Q: What does B2GP-PLYP-D3(BJ)//ωB97X-D3(BJ) give for the gas-phase dissociative ionization e⁻ + WCl4(OiPr)2 → WCl4(OiPr) + OiPr⁺ (rearranged) + 2 e⁻ (remark: not checked against measurements)?
A: The thermochemical reaction threshold ΔE(0 K) is 8.94 eV.

Task: estimate the RPBE//rev-vdW-DF2 result for WO(C6H6)(ads) → W(C6H6)(ads) + O(ads) on the W(110) surface (remark: an adsorbate's ring lies on the surface, and has nearly left its metal; the barrier may be far too high, as the path may not begin at the reactant's lowest pose).
Answer: reaction barrier measured from the adsorbed reactant 1.22 eV

Task: estimate the r²SCAN+rVV10 result for titanium atom replacing sulfur in a free-standing 1T-HfS2 monolayer (remark: the same atoms are lower as another defect; such values missed their lab check).
Answer: trap level Et − Ev (0/+1) 1.38 eV, trap depth Ec − Et (0/+1) 0.25 eV and vacuum-aligned ε(+1/0) -5.33 eV

Task: estimate the LDA on r²SCAN+rVV10 geometries result for a 10-cation-layer free-standing slab of F-43m zinc blende ZnO bounded by (110) faces (indexed with a = 4.5 Å, b = 4.5 Å, c = 4.5 Å, (2×2) slab, each surface with 6 adsorbed H2O per 58 Å²) (remark: not checked against measurements).
Answer: energy above the bulk hexagonal wurtzite phase (P63mc) plus free H2O at 0 K -186.6 meV per cation and E_parent − E_wurtzite, wurtzite being P63mc 13.2 meV per cation

Q: What does r²SCAN give for (Mg, Hf)-codoped wurtzite AlN (25% and 25% of cation sites, respectively) with the dopants ordered into continuous columns parallel to c (Al24Mg12Hf12N48 cell at its equilibrium lattice parameters) (remark: not checked against measurements)?
A: The unit-cell dimension a is 3.326 Å and the c is 4.973 Å.

Task: estimate the r²SCAN result for a substitutional cadmium impurity in diamond cubic Si (Fd-3m, #227) (total spin moment of 1 μB in the -1 charge state and 0 μB in the -2 charge state) (remark: such values missed their lab check).
Answer: E(q = -1, Req of q = -2) − E(q = -1, Req of q = -1) 0.06 eV, Huang–Rhys factor S for relaxation in charge state -1 from the geometry of charge state -2 2.7, 1D effective phonon energy ħΩ, charge -1, -1/-2 CCD 21 meV, E(q = -2, Req of q = -1) − E(q = -2, Req of q = -2) 0.08 eV, Huang–Rhys factor S for relaxation in charge state -2 from the geometry of charge state -1 3.4 and 1D effective phonon energy ħΩ, charge -2, -1/-2 CCD 23 meV

Q: What does RPBE on r²SCAN geometries give for Y migration by the vacancy mechanism in RhAl (Pm-3m) (on Rh's site, paired with a vacancy of Rh) (remark: not checked against measurements; an upper bound; activation energies built on it missed their lab check)?
A: The barrier to long-range 3D migration is 3.33 eV and the highest saddle-point energy for solute jumps, relative to the most stable solute–vacancy pair is 1.72 eV.

Q: What does r²SCAN give for an O atom (bonded to 2 In, 1 Ga and 1 Zn; 3.12 Å from the defect) at interstitial H (charge -1; as H on metal; nearest metals Zn at 1.8 Å, In at 2.0 Å, Zn at 2.0 Å, Ga at 3.1 Å and Zn at 3.6 Å) in amorphous In-Ga-Zn-O (In:Ga:Zn = 1:3:2) (remark: such values missed their lab check; a learned potential made the glass; usually not the lowest form at this charge; includes a lasting rearrangement of the glass)?
A: The ¹⁷O quadrupolar coupling constant C_Q is 2.53 MHz and the asymmetry parameter of the nuclear quadrupole interaction is 0.58.

Q: What does PBEsol give for Al0.75Sc0.25N in the NaCl (B1) structure containing 2.08% magnesium and 2.08% zirconium on the metal sites (fully relaxed, single Al34Sc12ZrMgN48 SQS) (remark: the same calculation in r2SCAN+rVV10 missed its lab check)?
A: The energy relative to the wurtzite phase is 67.6 meV per formula unit.

Q: What does TASK give for an O vacancy near the interface of Al2O3 on In0.5Ga0.5As(110) (2.5 Å into the amorphous Al2O3 from interface 2, the lower (110) face of In0.5Ga0.5As against Al2O3, at a site bonded to 3 Al) (remark: one site in one model; one charge is only metastable; not converged with the cell's size; the same calculation in HSE06 missed its lab check)?
A: The thermodynamic charge transition level ε(+1/0) referenced to the In0.5Ga0.5As valence band maximum is -0.57 eV.

Task: estimate the r²SCAN result for an O atom (bonded to 5 In; 2.48 Å from the defect) at an O vacancy holding two H (charge +2; as one H on metal and a hydroxyl; the missing O was bonded to 3 In; nearest metals In at 2.2 Å, In at 2.3 Å, In at 2.4 Å, In at 3.2 Å and In at 3.2 Å) in a-In2O3 (remark: such values missed their lab check; a learned potential made the glass).
Answer: ¹⁷O quadrupolar coupling constant C_Q -2.79 MHz and asymmetry parameter of the nuclear quadrupole interaction 0.33

Q: What does HSE06 ΔSCF on r²SCAN+rVV10 geometries give for a Ta atom (in C6H19N3OTa; bonded to 3 N and O, and to 2 O of the surface) of the adsorbed product of the step O-Ta(NMe2)4* + H2O → O-Ta(NMe2)3(OH)* + HNMe2 (earlier: Ta(NMe2)5 binds at O-H and loses NMe2 as HNMe2) on a-Ta2O5 with OH coverage of 4.7 nm⁻² (coverage 0.79 × 10¹⁴ cm⁻²) (remark: not checked against measurements; one small patch, and a learned potential made the glass; the surface is metastable, as it has a lower form; the product may have lower forms; less sure for a transition metal in a compound)?
A: The ΔBE of Ta 4f7/2 vs. 5-fold N-coordinated Ta in gas-phase Ta(N(CH3)2)5 is 0.48 eV.

Task: estimate the ωB97M-V//r²SCAN+rVV10 result for SiH2Cl2 on unterminated 4H-SiC(11-20) (coverage 0.93 per nm², reacted: split into SiH2Cl (on C and Si) and Cl (on Si), 1 Si-Cl bond opened) (remark: the same calculation in r2SCAN+rVV10 missed its lab check; other products may be lower).
Answer: reactive adsorption energy relative to the gas-phase molecule (negative = exothermic) -3.43 eV

Task: estimate the r²SCAN+rVV10//rev-vdW-DF2 result for Ir(Me-amd) adsorbed on Si-terminated IrSi(011) (axes b < a < c) precovered with 15.3 Si per nm² (1.57 nm² cell, Me-amd: N,N'-dimethylacetamidinate) (remark: the same calculation in rev-vdW-DF2 missed its lab check on clean surfaces; the surface itself rearranges; the layer rearranges into a higher form than its reference, and a lower one may exist; the layer is metastable).
Answer: ΔE_form (ref. Ir(s), CH4(g), NH3(g), H2(g)) 1.95 eV and change in adsorbate binding energy from the clean surface (positive = weakened, negative = strengthened) -1.72 eV

Task: estimate the RPBE//r²SCAN+rVV10 result for the reaction Ga(C2H5)2* → GaC2H5* + H* + C2H4(g) (β-hydride elimination; the group's β H atom goes to a surface Ga atom that is three or more bonds from its site) at two bonded surface atoms (Ga-H and Sb-Ga(C2H5)2) on otherwise bare GaSb(110) (cell cross-section 1.58 nm² parallel to the surface) (remark: not checked against measurements).
Answer: ΔE_rxn (separated products) 0.82 eV, surface reaction energy excluding product desorption 0.82 eV and energy cost of desorbing the gaseous product from the surface 0.00 eV

Task: estimate the r²SCAN+rVV10//rev-vdW-DF2 result for the reaction Si3H8* + Cl* → SiH3SiH2SiH2* + HCl* on Si-terminated TaSi2(10-12) precovered with 7.9 Cl per nm² (1.53 nm² cell) (remark: the same calculation in rev-vdW-DF2 missed its lab check on clean surfaces' barriers; the layer has a lower arrangement that the search missed; the barrier may be too high, as the path starts above the reactants' lowest state; the surface itself rearranges; the layer rearranges into a higher form than its reference, and a lower one may exist; may include a further rebuilding of the surface; the clean surface was searched harder than the layer; it binds differently on the clean surface; the clean surface's value is doubtful).
Answer: ΔETS relative to the clean surface (gas-phase reference for both) 3.69 eV